Task: estimate the the study of doping limits (r2SCAN+rVV10, against HSE06's band edges) result for (CS2)(S12) (R-3m).
Answer: n-type doping limit below the conduction-band bottom 0.90 eV and p-type doping limit above the valence-band top -0.08 eV

Q: What does the study of doping limits (r2SCAN+rVV10, against HSE06's band edges) give for hexagonal GST147?
A: The n-type doping limit below the conduction-band bottom is 0.53 eV and the p-type doping limit above the valence-band top is -0.08 eV.

Task: estimate the the study of doping limits (r2SCAN, against HSE06's band edges) result for gallium(III) nitride (P4$_{2}$/mnm).
Answer: n-type doping limit below the conduction-band bottom -1.21 eV and p-type doping limit above the valence-band top 0.28 eV

Q: What does the study of doping limits (r2SCAN+rVV10, against HSE06's band edges) give for RuOsTe$_{4}$ (P2$_{1}$2$_{1}$2$_{1}$)?
A: The n-type doping limit below the conduction-band bottom is -0.25 eV and the p-type doping limit above the valence-band top is -0.48 eV.

Q: What does the study of doping limits (r2SCAN+rVV10, against HSE06's band edges) give for Li2InGaSi2Te2Se6 (P1)?
A: The n-type doping limit below the conduction-band bottom is 1.40 eV, the p-type doping limit above the valence-band top is 0.87 eV and the lower doping limit is 0.87 eV.

Task: estimate the the study of doping limits (r2SCAN+rVV10, against HSE06's band edges) result for ZnInGeAs$_{3}$ (Cm).
Answer: n-type doping limit below the conduction-band bottom -0.25 eV and p-type doping limit above the valence-band top -0.25 eV

Q: What does the study of doping limits (r2SCAN, against HSE06's band edges) give for SmEr3S6 (P21/m)?
A: The n-type doping limit below the conduction-band bottom is -0.81 eV and the p-type doping limit above the valence-band top is -0.13 eV.

Q: What does the study of doping limits (r2SCAN, against HSE06's band edges) give for potassium bismuthate (P6$_{3}$22)?
A: The n-type doping limit below the conduction-band bottom is -1.33 eV.